{"compound": "H/Si(110) surface, H-covered everywhere but the reaction site", "system": "reaction GeCl4(g) → GeCl3* + Cl* (dissociative adsorption) at two top atoms that surface each other across a trough (bare Si and bare Si), 1.25 nm² cell", "method": "r²SCAN+rVV10", "TS distance between the Ge and Si atoms that become bonded [angstrom]": 4.09, "TS distance between the Cl and Si atoms that become bonded [angstrom]": 2.73, "transition-state interatomic distance of the Ge–Cl bond broken in the reaction [angstrom]": 2.24, "lower bound on the imaginary mode frequency at the first-order saddle point [1/cm]": 80}
{"compound": "clean silicon (001) 2×1 surface with one germanium atom in the nearest like top-layer site not bonded to the site", "system": "reaction GeH4(g) → GeH3* + H* (dissociative adsorption) at the two atoms of one dimer (bare Si and bare Si), 2.36 nm² cell", "method": "r²SCAN+rVV10", "TS distance between the Ge and Si atoms that become bonded [angstrom]": 2.95, "TS distance between the H and Si atoms that become bonded [angstrom]": 1.60, "transition-state interatomic distance of the Ge–H bond broken in the reaction [angstrom]": 1.82, "lower bound on the imaginary mode frequency at the first-order saddle point [1/cm]": 199}